Cu12Si3S8 (Fm-3m, no. 225)
functional: HSE06
total magnetic moment per atom: 0.00 μB/atom

Zr4Nb4Ni (Cmc2_1, no. 36)
functional: r²SCAN
G: 25 GPa
Young's modulus (Y): 71 GPa

MgCd7Te16 (P-1, no. 2), temperature: 900, bands: hse06, carriers: electrons, doping: 19
functional: perturbation theory (r2SCAN)
AMSET input high-frequency relative permittivity: 12.0

Cu3Sc2InO6 (P6_3/mcm, no. 193)
functional: r2SCAN+U
formation energy from the elements: -2.24 eV atom⁻¹

SiAsH (R3m, no. 160)
functional: HSE06+D3
total magnetic moment per atom: 0.00 μB/atom

MgBe2Se3 (Cc, no. 9)
functional: r2SCAN+rVV10
G: 35 GPa
Young's modulus (Y): 91 GPa

TlCuSe4 (P2_12_12_1, no. 19), temperature: 300
functional: Boltzmann equation in the hybrid HSE06
remark: relaxed again to a volume 9% larger than its try's
average phonon linewidth as a percentage of frequency at 300 K from a BTE calculation at the HSE06 level: 9.25 %

Gd2TiO5 (Pnma, no. 62)
functional: r²SCAN
remark: the magnetic order is undecided
total magnetic moment per atom: 0.00 μB/atom

Zn2Sn2Sb3P (C2, no. 5)
functional: r2SCAN+rVV10
κph,a (300 K, r2SCAN BTE): 10.18 W m⁻¹ K⁻¹
lattice thermal conductivity along the b axis at 300 K (BTE, r2SCAN): 10.95 W m⁻¹ K⁻¹
lattice thermal conductivity along the c axis at 300 K (BTE, r2SCAN): 10.40 W m⁻¹ K⁻¹
phonon mean free path at 50% cumulative lattice thermal conductivity at 300 K (BTE, r2SCAN): 183.9 nm
r2SCAN-BTE orientationally averaged lattice thermal conductivity at 300 K in the isotopically pure limit: 10.83 W m⁻¹ K⁻¹
r2SCAN BTE 4ph share of heat-carrying phonon scattering at T = 300 K: 12.5 %

Na2Ba3Zr(PO4)4 (P-3, no. 147)
functional: r²SCAN
G: 34 GPa
Young's modulus (Y): 89 GPa

Ti2TlC (P63/mmc), spin-orbit: if heavy
functional: the bands' velocities (r2SCAN, with PBEsol's spin-orbit correction)
bare plasma frequency from the r2SCAN functional, after any correction for spin-orbit effects: 3.46 eV

K3TaNb2B6O18 (Pc, no. 7)
functional: r²SCAN
calculated density: 3.51 g/cm3
signed distance to the hull of all other phases (positive above): 8 meV/atom
cohesive energy of the solid: 6.44 eV atom⁻¹

CdZnGe2As4 (I-4, no. 82), (103)-oriented surface
functional: r2SCAN+rVV10
surface energy per unit area: 0.83 J m⁻²

pyrite-type MgTe2
functional: HSEsol
formation energy from the elements: -0.72 eV atom⁻¹

KMg2BiSe (P2_1/c, no. 14), (101)-oriented surface
functional: r2SCAN+rVV10
surface energy per unit area: 0.45 J m⁻²

Ti2AlO (P6_3/mmc, no. 194), spin-orbit: if heavy
functional: phonons alone in r2SCAN, at 300 K
intrinsic (phonon-limited) resistivity ρ at 300 K: 54.86 μΩ-cm
r2SCAN electron mean free path at 300 K, including any spin-orbit correction: 3.6 nm